compound & case & method & remark & segregation energy from an interstitial site in bulk Ru (negative if bound) [eV] \\
\hline
hcp Ru (21$\bar{3}$1) twin boundary, H segregant & substituting for Ru 0.6 Å from the boundary plane, one solute atom per 0.93 nm² & DFT-r2SCAN & this method missed its lab check; the solute relaxes over 1 Å off that site & 0.89 \\